First-principles data

amorphous Ga-Zn oxide (Ga:Zn = 5:1), Ga atom (neighbours O at 1.78, 1.82, 1.88 and 1.88 Å; nearest metal Ga at 2.98 Å; 4.59 Å from the defect) at an O vacancy (charge +1; the missing O was bonded to 2 Ga and 1 Zn; nearest metals Ga at 1.9 Å, Ga at 1.9 Å, Zn at 2.6 Å, Ga at 3.1 Å and Ga at 3.3 Å) by HSE06 on r²SCAN geometries (remark: a learned potential made the glass; this form is never the stable one in HSE06) -> l = 0 component of the spin population in the atom's PAW augmentation sphere 0.003 electrons, p spin population ρ_p inside the atom's PAW sphere 0.005 electrons, d contribution to the atomic spin moment inside the PAW sphere 0.001 electrons
InGaZnO4 (amorphous, quench rate = 270 K/ps), In atom (neighbours O at 2.16, 2.17, 2.18, 2.18 and 2.24 Å; nearest metal Ga at 2.87 Å; 2.14 Å from the defect) at an O vacancy (charge +1; the missing O was bonded to 3 In and 1 Ga; nearest metals In at 1.5 Å, In at 2.1 Å, In at 2.4 Å, Ga at 2.8 Å and In at 3.6 Å) by HSE06 on r²SCAN geometries (remark: a learned potential made the glass; this form is never the stable one in HSE06) -> l = 0 component of the spin population in the atom's PAW augmentation sphere 0.075 electrons, p spin population ρ_p inside the atom's PAW sphere 0.054 electrons, d contribution to the atomic spin moment inside the PAW sphere 0.009 electrons
a-GaZnO (Ga:Zn = 1:1), Ga atom (neighbours O at 1.82, 1.84, 1.84 and 1.95 Å; nearest metal Ga at 2.89 Å; 3.9 Å from the defect) at an O vacancy (charge +1; the missing O was bonded to 2 Ga and 1 Zn; nearest metals Ga at 1.8 Å, Zn at 2.0 Å, Ga at 2.7 Å, Ga at 3.5 Å and Ga at 3.6 Å) by LAK on r²SCAN geometries (remark: a learned potential made the glass; this form is never the stable one in HSE06) -> l = 0 component of the spin population in the atom's PAW augmentation sphere 0.001 electrons, p spin population ρ_p inside the atom's PAW sphere -0.001 electrons, d contribution to the atomic spin moment inside the PAW sphere 0.001 electrons
amorphous phase of In-Ga-Zn-O with 1:3:2 cation stoichiometry, Zn atom (neighbours O at 1.87, 1.91 and 2.07 Å; nearest metal In at 2.93 Å; 2.19 Å from the defect) at an O vacancy (charge +1; the missing O was bonded to 2 In, 1 Ga and 1 Zn; nearest metals In at 2.1 Å, Zn at 2.2 Å, In at 2.4 Å, Ga at 3.0 Å and Zn at 3.1 Å) by r2SCAN (remark: a learned potential made the glass; this form is never the stable one in HSE06) -> l = 0 component of the spin population in the atom's PAW augmentation sphere 0.039 electrons, p spin population ρ_p inside the atom's PAW sphere 0.037 electrons, d contribution to the atomic spin moment inside the PAW sphere 0.008 electrons
amorphous phase of In-Ga-Zn-O with 1:3:6 cation stoichiometry, O atom (neighbours Ga at 1.85 Å (which has 4 O), Zn at 1.93 Å (4 O), Zn at 1.98 Å (4 O); H at 2.18 Å; 2.18 Å from the defect) at interstitial H (charge 0; as H on metal; nearest metals Zn at 1.8 Å, Zn at 1.8 Å, Ga at 2.9 Å, Ga at 2.9 Å and Zn at 3.2 Å) by r2SCAN (remark: a learned potential made the glass; the structure isn't a minimum in HSE06; this form is never the stable one in HSE06) -> l = 0 component of the spin population in the atom's PAW augmentation sphere 0.007 electrons, p spin population ρ_p inside the atom's PAW sphere 0.180 electrons
amorphous phase of In-Ga-Zn-O with 1:2:1 cation stoichiometry, In atom (neighbours O at 2.04, 2.10, 2.15, 2.16 and 2.20 Å; nearest metal Ga at 3.01 Å; 3.77 Å from the defect) at an O vacancy (charge +1; the missing O was bonded to 1 Ga and 3 Zn; nearest metals Zn at 1.8 Å, Zn at 1.8 Å, Zn at 2.1 Å, Ga at 2.7 Å and In at 3.5 Å) by HSE06 on r²SCAN geometries (remark: a learned potential made the glass; it may ionize in a larger cell; this form is never the stable one in HSE06) -> l = 0 component of the spin population in the atom's PAW augmentation sphere 0.003 electrons, p spin population ρ_p inside the atom's PAW sphere 0.000 electrons, d contribution to the atomic spin moment inside the PAW sphere 0.000 electrons
a-InGaO (In:Ga = 1:1), Ga atom (neighbours O at 1.82, 1.83 and 1.85 Å; H at 1.61 Å; nearest metal Ga at 3.18 Å; 1.61 Å from the defect) at an O vacancy holding one H (charge 0; as H on metal; the missing O was bonded to 3 Ga; nearest metals Ga at 1.8 Å, In at 2.0 Å, Ga at 2.7 Å, Ga at 3.3 Å and Ga at 3.4 Å) by LAK on r²SCAN geometries (remark: a learned potential made the glass; this form is never the stable one in HSE06) -> l = 0 component of the spin population in the atom's PAW augmentation sphere 0.002 electrons, p spin population ρ_p inside the atom's PAW sphere 0.004 electrons, d contribution to the atomic spin moment inside the PAW sphere 0.001 electrons
amorphous phase of In-Ga-Zn-O with 5:1:3 cation stoichiometry, O atom (neighbours In at 2.16 Å (which has 4 O), In at 2.17 Å (5 O), In at 2.23 Å (6 O), In at 2.23 Å (6 O); 3.74 Å from the defect) at an O vacancy (charge +1; the missing O was bonded to 4 In; nearest metals In at 2.0 Å, In at 2.3 Å, In at 2.4 Å, In at 2.6 Å and In at 3.7 Å) by HSE06 on r²SCAN geometries (remark: a learned potential made the glass; it may ionize in a larger cell; this form is never the stable one in HSE06) -> l = 0 component of the spin population in the atom's PAW augmentation sphere 0.004 electrons, p spin population ρ_p inside the atom's PAW sphere 0.042 electrons
a-InZnO (In:Zn = 1:2), Zn atom (neighbours O at 1.90, 1.91 and 2.06 Å; nearest metal Zn at 2.86 Å; 1.9 Å from the defect) at an O vacancy (charge +1; the missing O was bonded to 1 In and 2 Zn; nearest metals Zn at 1.9 Å, In at 2.0 Å, Zn at 2.9 Å, Zn at 3.3 Å and Zn at 3.4 Å) by r2SCAN (remark: a learned potential made the glass; it may ionize in a larger cell; this form is never the stable one in HSE06) -> l = 0 component of the spin population in the atom's PAW augmentation sphere 0.023 electrons, p spin population ρ_p inside the atom's PAW sphere 0.028 electrons, d contribution to the atomic spin moment inside the PAW sphere 0.013 electrons
amorphous Ga2O3, Ga atom (neighbours O at 1.85, 1.87 and 1.89 Å; nearest metal Ga at 2.86 Å; 1.81 Å from the defect) with the most spin in its sphere at an O vacancy holding one H (charge 0; as H on metal; the missing O was bonded to 3 Ga; nearest metals Ga at 1.7 Å, Ga at 1.8 Å, Ga at 2.1 Å, Ga at 3.4 Å and Ga at 3.4 Å) by r2SCAN (remark: a learned potential made the glass; this form is never the stable one in HSE06) -> l = 0 component of the spin population in the atom's PAW augmentation sphere 0.128 electrons, p spin population ρ_p inside the atom's PAW sphere 0.115 electrons, d contribution to the atomic spin moment inside the PAW sphere 0.003 electrons
amorphous phase of In-Ga-Zn-O with 4:1:1 cation stoichiometry, In atom (neighbours O at 2.01, 2.04, 2.12 and 2.14 Å; nearest metal Zn at 2.90 Å; 4.53 Å from the defect) at an O vacancy (charge +1; the missing O was bonded to 1 In, 1 Ga and 2 Zn; nearest metals Ga at 1.8 Å, In at 2.3 Å, Zn at 2.3 Å, Zn at 2.5 Å and Zn at 3.4 Å) by r2SCAN (remark: a learned potential made the glass; it may ionize in a larger cell; this form is never the stable one in HSE06) -> l = 0 component of the spin population in the atom's PAW augmentation sphere 0.004 electrons, p spin population ρ_p inside the atom's PAW sphere 0.002 electrons, d contribution to the atomic spin moment inside the PAW sphere 0.001 electrons